Simulation summary

Crystal; Symmetry; Theory; Result
Ba4InNbO8; P4/nmm; DFT-HSE06; calculated smallest valence-to-conduction band separation at the same k-point 4.16 eV
monoclinic K₂MnVBr₆; P2₁/c, No. 14; r²SCAN+U; heat of formation -1.52 eV atom⁻¹
tetragonal TiFe₆Co₃; P4/mmm, No. 123; DFT-PBE; "maximum atomic magnetic moment μ_max 2.68 μ_B; volume magnetization μ_0M 1.87 T; absolute value of the spin polarization at E_F 12 %; FM stabilisation energy against the most favourable competing order 111 meV per magnetic atom"
cubic Nb₆Mn₁₆Si₇; Fm-3m, No. 225; DFT-r2SCAN; net magnetic moment μ 0.16 μB/atom
tetragonal LiCa₂GdS₄; I4/mmm, No. 139; DFT-r2SCAN; "maximum atomic magnetic moment μ_max 6.97 μ_B; volume magnetization μ_0M 0.00 T; FM stabilisation energy against the most favourable competing order -2 meV per magnetic atom"
LiCoFeO3; C2/m; r²SCAN+U; "maximum atomic magnetic moment μ_max 3.85 μ_B; volume magnetization μ_0M 0.00 T; FM stabilisation energy against the most favourable competing order -111.3 meV per magnetic atom"
monoclinic Ta₃SI₇; Cm, No. 8; DD-r²SCANH with spin-orbit coupling; smallest vertical gap relative to the band gap E_g, both from DD-r2SCANH 0.02 eV
La2Cu2O5; I41/amd; DFT-r2SCAN; net magnetic moment μ 0.00 μB/atom